| formula | space group | system | method | heat of formation [eV atom⁻¹] |
|---|---|---|---|---|
| LaCu2 intermetallic | No. 141 | - | r²SCAN | -0.18 |
| barium titanium arsenide BaTiAs2 | No. 119 | - | r²SCAN | -0.99 |
| Y2TiS5 | Pnma | no spin | r²SCAN+rVV10 | -2.06 |
| ruthenium niobium oxide RuNb2O5 | No. 63 | - | r²SCAN | -2.00 |
| La2FeGa6 intermetallic | No. 225 | - | r²SCAN | -0.56 |
| CoAu2Te5 | P-1 | - | r²SCAN+rVV10 | -0.07 |
| lanthanum titanium arsenide LaTiAs2 | No. 57 | - | r²SCAN+rVV10 | -1.39 |
| barium indium aluminum silicide BaInAlSi | No. 8 | - | r²SCAN | -0.43 |
| AgAlTi2O6 | C2/m | - | r²SCAN | -2.82 |
| Mg3Mn2N4 | I4/mmm | - | r²SCAN | -0.59 |
| copper(II) stannate (CuSnO3) | No. 9 | - | r²SCAN+U | -1.41 |
| lanthanum niobium selenide LaNbSe4 | No. 15 | - | r²SCAN+rVV10 | -1.38 |